Simulation summary

Within r2SCAN+rVV10, a lone Zn adatom at a square-microfaceted A step on Al(111) is found to have an E(step foot) − E(terrace) of -0.816 eV.

Within DFT-PBEsol, a single Au atom adsorbed at a close-packed step of Pt(100) is found to have an E(step foot) − E(terrace) of -0.114 eV.